compound; symmetry; case; theory; remark; substitutional energy [eV]
Ga₂AlAs₃; P6₃mc; Zn substituting for Ga (site 2 of 2), site fraction 1/12; GGA-PBEsol; -; 0.7
TaSiC₂; P3m1; In substituting for Ta, site fraction 1/9; PET-OMat-S (machine-learned potential); -; 1.4
LaAl₂Ge₂; P3̄m1; Sb substituting for Ge, site fraction 1/12; GGA-PBEsol; doubtful: it includes the strain energy of another functional's geometry; 0.5
Cd₃S₂Se; Cm; Te substituting for Se (site 1 of 2), site fraction 1/6; PET-MAD-S 1.6 (machine-learned potential); -; 0.6
sperrylite (platinum diarsenide); -; Pd substituting for Pt, site fraction 1/8; GGA-PBE; -; 0.6
Lu₃GaO₆; R3̄; Pb substituting for Ga (site 2 of 2), site fraction 1/4; r²SCAN; -; 4.8
SnPtSe4; P2/m; Bi substituting for Se (next to 1 Pt and 2 Sn), 1 in 16; PET-OMat-S (machine-learned potential); doubtful: it includes the strain energy of another functional's geometry; 1.0
GeSiO4; Cmmm; Al substituting for Si, 1 in 4; LDA; -; 1.0